formula; system; functional; remark; charge-state +3 formation energy (E_F at the VB maximum) [eV]; charge-state +2 formation energy (E_F at the VB maximum) [eV]; charge-state +1 formation energy (E_F at the VB maximum) [eV]; charge-state 0 formation energy (E_F at the VB maximum) [eV]; charge-state -1 formation energy (E_F at the VB maximum) [eV]
tetragonal AgInS2; point defect In_S, growth conditions giving the lowest defect formation energy; r2SCAN with HSE06 band edges; further charges may be stable; 1.31; 1.55; 1.86; 2.98; 4.58